Computed values

With DFT (PBEsol), we obtain for cubic CaAl3 [Fm-3m, no. 225] a volume of 19.9 Å³/atom.
With BLYP, we obtain for rhombohedral ZnVN2 [R-3m, no. 166] a volume of 9.9 Å³/atom.
Calculations on CdHgSnSiBi4 [I-4] with DFT-LDA yield a volume of 34.1 Å³/atom.
Calculations on tetragonal In4As2PSb [I-4, no. 82] ((001)-plane biaxial strain: +2%) with r2SCAN meta-GGA yield a volume of 29.8 Å³/atom.
Calculations on trigonal SrGe2Te3 [P-3m1, no. 164] with PET-OMAD-S (machine-learned potential) yield a volume of 29.3 Å³/atom.
With PET-OMat-S+D3(BJ) (machine-learned potential), we obtain for monoclinic HgSb2S4 [C2/m, no. 12] a volume of 24.2 Å³/atom.
With r2SCAN meta-GGA, we obtain for Ge5SSe2Te2 [Cm] a volume of 25.1 Å³/atom.
With MACE-MPA-0 (machine-learned potential), we obtain for Au2NiSn [P4/mmm] a volume of 17.4 Å³/atom.
With MACE-MPA-0 (machine-learned potential), we obtain for tetragonal GePb3 [I-42d, no. 122] a volume of 37.2 Å³/atom.
With r2SCAN meta-GGA, we obtain for monoclinic RuAl5 [P2/m, no. 10] a volume of 14.9 Å³/atom.
With r2SCAN meta-GGA, we obtain for orthorhombic AuMg3Zn2 [Amm2, no. 38] a volume of 17.2 Å³/atom.
With r2SCAN+D3(BJ)-ATM, we obtain for orthorhombic Ca3CdO4 [Pmmm, no. 47] ((001)-plane biaxial strain: -1.5%) a volume of 13.2 Å³/atom.